* tetragonal Zn2SnGeN4 (I-4, no. 82): PET-OMat-S+D3(BJ) (machine-learned potential) isotropic shear modulus μ (Hill approximation) 79.44 GPa, Hill Young's modulus EH 202.9 GPa, elastic tensor component C11 212.0 GPa, elastic tensor component C12 117.7 GPa, elastic tensor component C13 122.2 GPa, elastic tensor component C33 218.3 GPa